formula & space group & system & method & result \\
\hline
ordered Al₀.₂₅Ga₀.₇₅N & Pmm2, No. 25 & - & BEEF-vdW & volume per atom 11.6 A^3/atom \\
BaCoSiO₆ & P312, No. 149 & on the lattice of BaIrSiO6 & LDA & maximum atom-resolved spin moment 1.321 μ_B \\